{"formula": "TiSi", "sg": "Cmmm, No. 65", "case": "under uniaxial strain of -3% in the [001] direction, other dimensions fixed", "xc": "PBEsol", "lowest q = 0 optical phonon frequency ν_opt (minus sign if imaginary) [cm-1]": 172.8}
{"formula": "Ru3Co2Ni", "sg": "P-3m1", "xc": "PET-OMat-S (machine-learned potential)", "lowest q = 0 optical phonon frequency ν_opt (minus sign if imaginary) [cm-1]": 92.95}
{"formula": "NiB", "sg": "P6₃/mmc, No. 194", "xc": "PBEsol", "lowest q = 0 optical phonon frequency ν_opt (minus sign if imaginary) [cm-1]": 210.3}
{"formula": "CsNaSe", "sg": "F-43m, No. 216", "xc": "MACE-MPA-0 (machine-learned potential)", "lowest q = 0 optical phonon frequency ν_opt (minus sign if imaginary) [cm-1]": 63.66}
{"formula": "InGaSb2", "sg": "P3m1", "case": "+3% shear strain between [11-20] and [1-100]", "xc": "PET-MAD-S 1.6 (machine-learned potential)", "lowest q = 0 optical phonon frequency ν_opt (minus sign if imaginary) [cm-1]": 40.78}
{"formula": "Cd₂HgS₃", "sg": "I-4m2, No. 119", "case": "+1% biaxial strain parallel to (001)", "xc": "Stillinger-Weber (force field)", "lowest q = 0 optical phonon frequency ν_opt (minus sign if imaginary) [cm-1]": 81.38}
{"formula": "ordered CsCl₀.₅Br₀.₅", "sg": "R-3m, No. 166", "xc": "PBEsol", "lowest q = 0 optical phonon frequency ν_opt (minus sign if imaginary) [cm-1]": 47.38, "⟨ε∞⟩": 2.583, "isotropically averaged refractive index n(λ → ∞)": 1.607, "optical birefringence (extraordinary minus ordinary)": 0.000}
{"formula": "HfZrNb2Si4", "sg": "Pmmm", "xc": "PET-MAD-S 1.6 (machine-learned potential)", "lowest q = 0 optical phonon frequency ν_opt (minus sign if imaginary) [cm-1]": -115.0}
{"formula": "GePbCSn", "sg": "R3m, No. 160", "xc": "PET-OMAD-S (machine-learned potential)", "lowest q = 0 optical phonon frequency ν_opt (minus sign if imaginary) [cm-1]": 32.84}
{"formula": "MoTe₂", "case": "sheet, in-plane εxx = εyy = +3.6%", "xc": "r2SCAN", "lowest q = 0 optical phonon frequency ν_opt (minus sign if imaginary) [cm-1]": 113.7}
{"formula": "Cd3Y2Pb3", "sg": "P-6m2", "xc": "PET-OMat-S (machine-learned potential)", "lowest q = 0 optical phonon frequency ν_opt (minus sign if imaginary) [cm-1]": -44.66}
{"formula": "CaF2-type CoSi₂", "case": "-4.5% biaxial strain parallel to (001)", "xc": "LDA", "lowest q = 0 optical phonon frequency ν_opt (minus sign if imaginary) [cm-1]": 310.8}
{"formula": "W2SeTe3", "case": "sheet", "xc": "rev-vdW-DF2", "lowest q = 0 optical phonon frequency ν_opt (minus sign if imaginary) [cm-1]": 73.33}
{"formula": "WO3", "sg": "P4/nmm", "case": "-3% biaxial strain in the (001) plane", "xc": "SevenNet-0 (machine-learned potential)", "lowest q = 0 optical phonon frequency ν_opt (minus sign if imaginary) [cm-1]": -151.6}
{"formula": "MgTaNbO₆", "sg": "P4₂nm, No. 102", "case": "+0.75% biaxial strain parallel to (001)", "xc": "PBEsol", "lowest q = 0 optical phonon frequency ν_opt (minus sign if imaginary) [cm-1]": -38.35, "⟨ε∞⟩": 5.545, "isotropically averaged refractive index n(λ → ∞)": 2.355, "optical birefringence (extraordinary minus ordinary)": 0.101}
{"formula": "CoNi₂TeO₆", "sg": "R3, No. 146", "xc": "PET-OMat-S (machine-learned potential)", "lowest q = 0 optical phonon frequency ν_opt (minus sign if imaginary) [cm-1]": 148.9}
{"formula": "ordered Al₁.₅Ga₀.₅O₃", "sg": "R3, No. 146", "case": "P = 4 GPa", "xc": "PBEsol", "lowest q = 0 optical phonon frequency ν_opt (minus sign if imaginary) [cm-1]": 219.4, "⟨ε∞⟩": 3.493, "isotropically averaged refractive index n(λ → ∞)": 1.869, "optical birefringence (extraordinary minus ordinary)": -0.017}
{"formula": "PbSiC₂", "sg": "P3m1, No. 156", "case": "-1.5% biaxial strain parallel to (10-10)", "xc": "PET-OMat-S (machine-learned potential)", "lowest q = 0 optical phonon frequency ν_opt (minus sign if imaginary) [cm-1]": 131.9}
{"formula": "InGaP2", "sg": "P3m1", "xc": "PET-OMat-S (machine-learned potential)", "lowest q = 0 optical phonon frequency ν_opt (minus sign if imaginary) [cm-1]": 59.94}
{"formula": "PtFeNi₂", "sg": "R3m, No. 160", "xc": "PET-OMat-S (machine-learned potential)", "lowest q = 0 optical phonon frequency ν_opt (minus sign if imaginary) [cm-1]": 71.06}
{"formula": "TlGa2P3", "sg": "I-4m2", "xc": "PBE", "lowest q = 0 optical phonon frequency ν_opt (minus sign if imaginary) [cm-1]": 51.20}
{"formula": "RbNaH₂O₂", "sg": "Pm, No. 6", "case": "+1% biaxial strain parallel to (001)", "xc": "SevenNet-0 (machine-learned potential)", "lowest q = 0 optical phonon frequency ν_opt (minus sign if imaginary) [cm-1]": 67.58}
{"formula": "CaZn₂N₂", "sg": "P-3m1, No. 164", "xc": "PBE", "lowest q = 0 optical phonon frequency ν_opt (minus sign if imaginary) [cm-1]": 146.9}
{"formula": "Al₄SbAs₂P", "sg": "P-42m, No. 111", "xc": "GFN1-xTB (tight binding)", "lowest q = 0 optical phonon frequency ν_opt (minus sign if imaginary) [cm-1]": 28.30}
{"formula": "ordered W₀.₅Mo₀.₅Te₂", "case": "sheet, in-plane εxx = εyy = -2%", "xc": "PBEsol", "lowest q = 0 optical phonon frequency ν_opt (minus sign if imaginary) [cm-1]": 78.05}
{"formula": "RuCuAl", "sg": "F-43m, No. 216", "case": "-3% biaxial strain parallel to (111)", "xc": "vdW-DF2", "lowest q = 0 optical phonon frequency ν_opt (minus sign if imaginary) [cm-1]": 178.1}
{"formula": "ZrRuN₂", "sg": "R-3m, No. 166", "case": "+1% biaxial strain parallel to (0001)", "xc": "PET-OMAD-S+D3(BJ) (machine-learned potential)", "lowest q = 0 optical phonon frequency ν_opt (minus sign if imaginary) [cm-1]": 119.6}
{"formula": "HgSnSe₂", "sg": "R-3m, No. 166", "xc": "MACE-MPA-0 (machine-learned potential)", "lowest q = 0 optical phonon frequency ν_opt (minus sign if imaginary) [cm-1]": 48.64}
{"formula": "Ni₄SiHf₃", "sg": "Pm, No. 6", "xc": "PET-OMat-S (machine-learned potential)", "lowest q = 0 optical phonon frequency ν_opt (minus sign if imaginary) [cm-1]": 60.13}
{"formula": "Rb₂Te", "sg": "Fm-3m, No. 225", "case": "cell parameters taken from Rb₂Se", "xc": "PBE", "lowest q = 0 optical phonon frequency ν_opt (minus sign if imaginary) [cm-1]": 87.30}
{"formula": "ZrSiC₂", "sg": "R3m, No. 160", "case": "under uniaxial strain of +1.6% in the [0001] direction, other dimensions fixed", "xc": "PBEsol", "lowest q = 0 optical phonon frequency ν_opt (minus sign if imaginary) [cm-1]": 130.4}
{"formula": "PtPbCSn", "sg": "P3m1, No. 156", "xc": "MACE-MPA-0 (machine-learned potential)", "lowest q = 0 optical phonon frequency ν_opt (minus sign if imaginary) [cm-1]": 14.61}